First-principles data

| Crystal | Space group | System | Functional | Remark | Result |
|---|---|---|---|---|---|
| (11-20) AgRu surface | R-3m, rhombohedral | slab thickness = 8.1 Å | DFT-LDA | doubtful: it includes the strain energy of another functional's geometry | surface energy 2.11 J/m² |
| CaAl2O4 (monocalcium aluminate) | P2_1/m, monoclinic | - | EV93 | - | calculated widest gap near the Fermi level 5.598 eV; calculated gap between filled and empty levels 5.598 eV |
| Pd7GaAs2 | I4/mmm | Pb substituting for Ga, 1 in 5 | GGA-PBEsol | - | substitution energy 1.01 eV |
| Cr2CuC | Pmmn, orthorhombic | - | GGA-PBEsol | doubtful: the average over energy may be far from the value at the Fermi level itself, and can even change the other way | density of states within about 0.4 eV of the Fermi level 0.898 states/eV per atom |
| Zr3S2Se4 | - | sheet | HSE | - | electron affinity 4.96 eV |
| ZrSnS3Se | C2/m, monoclinic | neutral sulfur on the tin site (next to 6 S), supercell size: 24 atoms, reference: pure elements | MACE-MPA-0+D3(BJ) (machine-learned potential) | - | defect formation energy 3.07 eV |
| Mg3HfPd4 | P4/mmm, tetragonal | - | GGA-PBEsol | - | energy of formation -0.70 eV per atom |
| WFeIr2 | I4/mmm | (100) surface, 5.7 Å film | GGA-PBEsol | - | work function 5.06 eV |
| U3FePt2Ga3 | P-6 | - | DFT-LDA | - | energy of formation -0.44 eV per atom |
| AuZn2Ga | P4/mmm | (110) surface, 7.4 Å film | HSE12 | doubtful | density of states within about 0.2 eV of the Fermi level 0.226 states/eV per atom |
| CoPtNi2 | I4/mmm, tetragonal | - | r²SCAN | doubtful: it includes the strain energy of another functional's geometry | energy of formation -0.08 eV per atom |
| BN | F-43m | Pb substituting for B, 1 in 27 | optPBE-vdW | - | substitution energy 16.43 eV |
| SrIrGaO6 | P312, trigonal | lead at the gallium position, substitution level 1/6 | PET-OMAD-S (machine-learned potential) | - | substitution energy 2.10 eV |
| (001) TaRh2 surface | Cmcm, orthorhombic | slab thickness = 3.9 Å | GGA-PBEsol | - | density of states within about 0.2 eV of the Fermi level 0.998 states/eV per atom |
| ordered Pd5Se0.5S0.5 | P-1, triclinic | - | GGA-PBEsol | - | bulk modulus 178 GPa |
| Mn4AlC2As | P-6m2 | (11-20) surface, 5.8 Å film | HISS | - | net moment 1.54 μB per atom |